Compound, System, Method, Remark, Segregation energy relative to a substitutional site in bulk IrAl (negative = favorable segregation) [eV]
Al-substituting Ti at the [001] symmetric tilt Σ5 (310) grain boundary in CsCl-type IrAl, "on an Al site at a distance of 1.3 Å from the grain boundary plane, 1 solute atom per 0.85 nm² of boundary", DFT-r2SCAN, not checked against measurements, 0.02
S substituting for Al at the metastable form of the coincidence interface of IrAl(110) with O-terminated α-quartz SiO2(0001), "substituting for Al 0.8 Å from the interface plane, one solute atom per 1.27 nm², matched at 10:6 surface cells, rotated by 0°, SiO₂ strained by 1.4% and -0.6%", DFT-r2SCAN, "not checked against measurements; an idealized interface, with no sites tried inside the SiO2; the partner has distorted; the clean interface may be only metastable; the host has moments that may be an artifact; the solute relaxes over 1 Å off that site", -3.28